With MS0, we obtain for a neutral nitrogen vacancy defect (VN) (site 3 of 3) in In6N5As (space group Cm, monoclinic) (36-atom supercell) a calculated widest gap near the Fermi level of 0.483 eV and a calculated gap between filled and empty levels of 0.000 eV.
With DD-PBE0, we obtain for lutetium at the platinum position (LuPt) in half-Heusler TiPtGe (space group F-43m, cubic) (1/8 substitution) a calculated widest gap near the Fermi level of 0.285 eV, a calculated gap between filled and empty levels of 0.285 eV, a net spin moment of the cell of 3 μB and a largest spin moment on one atom of 1.174 μB.
With PBEsol, we obtain for a neutral Pb-on-Se antisite (next to 3 Ba, 2 Pb and 1 Sr) in Ba2SrPbSe4 (space group P2/m) (32-atom cell) (remark: doubtful) a calculated widest gap near the Fermi level of 0.479 eV.
With HSE06, we obtain for a neutral hydrogen interstitial (H_i) in magnesium zinc oxide (MgZn6O7) (space group R3m, rhombohedral) (42-atom supercell) (remark: doubtful: the k-mesh, or the interpolation on it, may be too coarse) a calculated widest gap near the Fermi level of 1.437 eV.